Calculated properties

| crystal | case | functional | remark | result |
|---|---|---|---|---|
| OH-covered m-HfO2(-111) (terminal hydroxyls: 2.3 nm⁻², bridging hydroxyls: 2.3 nm⁻²) | MoCl5 adsorbed on a full inhibitor layer of aniline (bound by aniline + OH* → C6H6N* + H2O; 4.6 per nm²), surface cell area 1.31 nm² | optB88-vdW//r²SCAN+rVV10 | not checked against measurements | adsorption energy for molecular (undissociated) adsorption, negative if favourable -0.75 eV |
| Ru(0001), with a quarter layer of O in hcp hollows (2×2) | reaction [C4H9S]* + HfCl4 → Cl* + [C4H9S]HfCl3* at a full inhibitor layer of butanethiol (bound by BuSH → C4H9S* + ½ H2; 5.7 per nm²), less one molecule per cell,, 1.76 nm² cell, gas at 10 Pa | transition-state theory on optB88-vdW//r²SCAN+rVV10 | not checked against measurements; from a constrained structure, not a true saddle; the reference layer relaxed to a lower form; the top may be a constrained point on the way into the layer; with estimated vibrations | log10 of the site-normalised net rate (s⁻¹) at 150 °C, parallel reactions not considered -20.1; log10 of the site-normalised net rate (s⁻¹) at 250 °C, parallel reactions not considered -16.2; log10 of the site-normalised net rate (s⁻¹) at 350 °C, parallel reactions not considered -13.7 |
| bare TaN(100), cubic phase, distorted | reaction MoOF4 → MoOF3* + F*, surface cell area 1.54 nm² | r²SCAN+rVV10 | not checked against measurements; the ideal slab's distortion is peculiar to this cell | ΔE, separated reactants → adsorbed products -7.13 eV |
| a-Al2O3 with an OH site density of 7.2 sites/nm² | MoO2Cl2 adsorbed on a full inhibitor layer of trimethoxy(phenyl)silane (bound by SiPh(OMe)3 + H* → SiC8H11O2* + CH4O; 1.8 per nm²), less one molecule per cell,, surface cell area 1.11 nm² | transition-state theory on HSE06-D3(BJ)//r²SCAN+rVV10 | not checked against measurements; one patch of a glass that a learned potential made; the slab has a lower form; with estimated vibrations | k_B T² d ln k_des/dT for molecular desorption at 400 °C 1.55 eV; log10 of the rate coefficient for molecular desorption in s⁻¹ at 250 °C 2.9; log10 of the rate coefficient for molecular desorption in s⁻¹ at 400 °C 6.2; log10 of the rate coefficient for molecular desorption in s⁻¹ at 550 °C 8.3 |